Computed values

| Crystal | Symmetry | Method | Remark | Result | experiment |
|---|---|---|---|---|---|
| Br2 Ca6 F1 N3 | P3̄m1, no. 164 | HSE | - | theoretical minimum direct band gap 3.30 eV; theoretical band gap with SOC 3.30 eV | - |
| H3 I1 N1 Na1 | P2₁/m, no. 11 | HSE | - | theoretical minimum direct band gap 4.61 eV; theoretical band gap with SOC 4.40 eV; theoretical lowest direct bandgap including spin-orbit interaction 4.40 eV | - |
| F10 Fe3 Li5 O2 | P1, no. 1 | HSE | - | theoretical minimum direct band gap 3.13 eV | - |
| K3 O6 Pm1 Sm2 | C2/m, no. 12 | HSE | 4f levels left out | theoretical minimum direct band gap 5.36 eV | - |
| Li5 Ni3 O10 Sn2 | P1̄, no. 2 | HSE | - | theoretical minimum direct band gap 1.53 eV; theoretical band gap with SOC 1.38 eV | - |
| C₁₅H₁₆O₅ | P1̄, no. 2 | r2SCAN+rVV10 | - | theoretical minimum direct band gap 3.47 eV | - |
| Bi1 Br2 O2 Y1 | P4mm, no. 99 | HSE | - | theoretical minimum direct band gap 3.79 eV; theoretical band gap with SOC 3.00 eV; theoretical lowest direct bandgap including spin-orbit interaction 3.31 eV | - |
| Cd1 F4 K1 Rb1 | I4mm, no. 107 | HSE | - | theoretical minimum direct band gap 6.99 eV; theoretical band gap with SOC 5.86 eV | - |
| delta-calcium tellurite | - | r2SCAN+rVV10 | - | theoretical minimum direct band gap 3.84 eV; theoretical band gap with SOC 3.83 eV | - |
| At1 La3 O4 | P4/mmm, no. 123 | HSE | - | theoretical minimum direct band gap 3.93 eV; theoretical band gap with SOC 3.08 eV; theoretical lowest direct bandgap including spin-orbit interaction 3.12 eV | - |
| Ca1 O12 P3 Ta1 Ti1 | R3c, no. 161 | HSE | - | theoretical minimum direct band gap 2.04 eV | - |
| Cs1 K1 P2 Yb2 | P4mm, no. 99 | HSE | - | theoretical minimum direct band gap 1.51 eV; theoretical band gap with SOC 1.03 eV; theoretical lowest direct bandgap including spin-orbit interaction 1.05 eV | - |
| As1 Ni1 O6 Ti1 | P3̄1c, no. 163 | HSE | - | theoretical minimum direct band gap 0.80 eV | - |
| K3 Li1 Pa2 S6 | C2/m, no. 12 | HSE | - | theoretical minimum direct band gap 2.21 eV | - |
| Cl6 K1 Np1 Tl1 | P3̄1c, no. 163 | HSE | - | theoretical minimum direct band gap 3.24 eV | - |
| Ba1 Br5 Cs2 Li1 | Cmc2₁, no. 36 | r2SCAN+rVV10 | - | theoretical minimum direct band gap 4.71 eV | - |
| Eu1 Fr1 O8 W2 | C2/c, no. 15 | HSE | - | theoretical minimum direct band gap 2.68 eV | - |
| Cr1 Mn4 O8 | C2/m, no. 12 | r2SCAN+U | - | theoretical minimum direct band gap 1.33 eV | - |
| AgInMo₂O₈ (silver indium molybdate) | P3̄m1, no. 164 | HSE | - | theoretical minimum direct band gap 4.76 eV; theoretical band gap with SOC 4.63 eV | AgInMo2O8 (phase not stated): optical gap 2.25 eV (powder, nanostructure, hydrothermal nanosheets, UV-vis diffuse reflectance) |
| Ga1 Li1 Mo2 O8 | P1̄, no. 2 | HSE | - | theoretical minimum direct band gap 5.08 eV; theoretical band gap with SOC 5.03 eV | - |
| Cl1 Mo1 O4 Sc1 | P4/nmm, no. 129 | r²SCAN | - | theoretical minimum direct band gap 3.51 eV | - |
| Fe2 K1 Li1 P2 | P4mm, no. 99 | HSE | - | theoretical minimum direct band gap 1.12 eV | - |
| RuCl2F | Immm | HSE | - | theoretical minimum direct band gap 1.89 eV | - |
| HoMoO4Cl | C2/m | HSE | 4f levels left out | theoretical minimum direct band gap 4.15 eV | - |
| Rb4BeSb2 | R-3m | HSE | - | theoretical minimum direct band gap 1.64 eV; theoretical band gap with SOC 1.46 eV; theoretical lowest direct bandgap including spin-orbit interaction 1.46 eV | - |
| O9 Pb2 V3 | Cc, no. 9 | r2SCAN+U | - | theoretical minimum direct band gap 1.52 eV; theoretical band gap with SOC 1.51 eV | - |
| F5 Tl1 Zn2 | Cmcm, no. 63 | HSE | - | theoretical minimum direct band gap 4.94 eV; theoretical band gap with SOC 4.44 eV; theoretical lowest direct bandgap including spin-orbit interaction 4.85 eV | - |
| B1 Bi1 Ga2 O6 | C2/c, no. 15 | HSE | - | theoretical minimum direct band gap 4.38 eV; theoretical band gap with SOC 3.91 eV; theoretical lowest direct bandgap including spin-orbit interaction 3.91 eV | - |
| Na3NpO4(O2) | P21/c | HSE | - | theoretical minimum direct band gap 2.56 eV; theoretical band gap with SOC 2.30 eV; theoretical lowest direct bandgap including spin-orbit interaction 2.35 eV | - |
| C₂₁H₁₅BrN₂S | P1̄, no. 2 | HSE | - | theoretical minimum direct band gap 2.91 eV; theoretical band gap with SOC 2.85 eV | - |
| Ba5Sb2 | C2/c | r2SCAN+rVV10 | - | theoretical minimum direct band gap 0.15 eV; theoretical band gap with SOC 0.12 eV | - |
| WMo3Se2S6 | P-6m2 | r2SCAN+rVV10 | - | theoretical minimum direct band gap 0.80 eV; theoretical band gap with SOC 0.58 eV | - |